First-principles data

TASK gives AgIn₂S₃I [No. 8] a mean electron effective mass of 0.30 electron masses.
DFT-r2SCAN gives Ag₄Zr₂Se₃S₃ [No. 8] a mean electron effective mass of 1.14 electron masses.
mBJ predicts that Mg8Te7O [P3m1] has a mean electron effective mass of 0.30 electron masses.
DFT-PBEsol predicts that CsO₄I [No. 141] has a mean electron effective mass of 0.65 electron masses.
DFT-r2SCAN gives AgCuAl₂Se₄ [No. 121] a mean electron effective mass of 0.16 electron masses.
DFT-r2SCAN predicts that LiBaSH [No. 129] has a mean electron effective mass of 0.43 electron masses.
DFT (LDA) predicts that K₂Tl₂SeS₃ [No. 42] (remark: doubtful) has a mean electron effective mass of 0.38 electron masses.
TASK predicts that Li₂BaSnO₄ [No. 121] has a mean electron effective mass of 0.59 electron masses.
PBEsol+D3 gives Cd₂SrBr₆ [No. 189] a mean electron effective mass of 0.16 electron masses.
DFT-PBEsol gives TaCoSi [No. 216] a mean electron effective mass of 1.48 electron masses.
DFT-PBEsol predicts that Pb4SnTe5 [I4/mmm] has a mean electron effective mass of 0.12 electron masses.
TM gives Cs₂PtI₂Br₂ [No. 25] a mean electron effective mass of 0.72 electron masses.
WC predicts that BeZn₂STeSe [No. 5] has a mean electron effective mass of 0.15 electron masses.
r2SCAN+D4 predicts that Zn2SeTe [I-42d] has a mean electron effective mass of 0.12 electron masses.
DFT-r2SCAN predicts that Ag₂ZnSiS₃Se [No. 8] has a mean electron effective mass of 0.21 electron masses.
r2SCAN+SOC predicts that half-Heusler NbIrGe has a mean electron effective mass of 0.25 electron masses.
DFT-PBEsol gives K₂CdTe₂ [No. 72] a mean electron effective mass of 0.21 electron masses.
HSE06+D3(BJ) predicts that TlIn3H4O4 [P1] has a mean electron effective mass of 0.34 electron masses.
DFT-PBEsol predicts that Y₂Sc₂GaN₅ [No. 71] has a mean electron effective mass of 0.29 electron masses.
HLE16 gives K₂SbO₃F [No. 107] a mean electron effective mass of 0.54 electron masses.
DFT (LDA) predicts that Ti₂N₂O [No. 139] (remark: doubtful) has a mean electron effective mass of 0.22 electron masses.
r2SCAN+D3(BJ) gives Te3Se5O18 [R3] a mean electron effective mass of 3.29 electron masses.
WC gives Rb2Mg2AsSb [P4mm] a mean electron effective mass of 0.13 electron masses.
DFT-HSE06 predicts that CaLa₂O₄ [No. 227] has a mean electron effective mass of 0.79 electron masses.
DFT-HSE06 gives PbScO₂F [No. 11] a mean electron effective mass of 0.82 electron masses.
mBEEF gives Rb2TlNO4 [Imm2] a mean electron effective mass of 0.93 electron masses.
revTPSS predicts that Bi₂OSe₂ [No. 36] has a mean electron effective mass of 0.31 electron masses.
mBEEF predicts that Pb₅S₂Se₃ [No. 139] has a mean electron effective mass of 0.17 electron masses.
DFT-r2SCAN predicts that CsH₂I [No. 59] has a mean electron effective mass of 1.19 electron masses.
mBJ gives Ca₂ScNbO₆ [No. 148] (remark: doubtful) a mean electron effective mass of 1.13 electron masses.
DFT-r2SCAN gives CuInGa₄Se₈ [No. 111] a mean electron effective mass of 0.14 electron masses.
r2SCAN+D4+SOC predicts that Na₃Ba₃AsSb₂ [No. 189] has a mean electron effective mass of 0.28 electron masses.